DFT results

Calculations on the calcium–vacancy complex (Ca_{Al}–Va_{N}) in wurtzite AlN (charge +1, spin 1/2, about Cs symmetry, nucleus: Al with 4 N at 1.87 to 1.93 Å, 2.97 Å from the atom with the most spin, mean of 2 alike) with r²SCAN on HSE06 geometries (remark: the sign means little, as η is near 1) yield a ²⁷Al quadrupolar coupling constant of 3.41 MHz.
Calculations on a palladium substitutional on aluminum in alpha-Al2O3 (R-3c) (charge -1, spin 1, about C3 symmetry, nucleus: Al with 6 O at 1.84 to 2.01 Å, 2.8 Å from the atom with the most spin, mean of 3 alike) with DD-PBE0 on HSE06 geometries yield a ²⁷Al quadrupolar coupling constant of -1.70 MHz and a N↑ − N↓ in the atom's Voronoi cell of -0.003 electrons.